1. MoTeO6 [P-1, #2]: r2SCAN low-frequency dielectric constant 22.5
2. CaMg2Ga2N4 [Cm, #8]: r2SCAN maximum thickness-extensional electromechanical coupling coefficient k_t² 3.1 %, maximum longitudinal piezoelectric charge constant 9.1 pC/N, maximum longitudinal piezoelectric stress coefficient 0.94 C/m², largest longitudinal piezoelectric voltage constant (g33,max) 59.4 mV m/N, dh 2.5 pC/N, largest shear piezoelectric strain coefficient in any orientation 21.6 pC/N
3. Ga3IrTeS2 [Cm, #8]: r2SCAN+rVV10 magnetic moment per atom 0.00 μ_B/atom
4. cubic Sb2O3: r2SCAN with spin-orbit coupling valley splitting at the valence band maximum (r2SCAN) 0.000 meV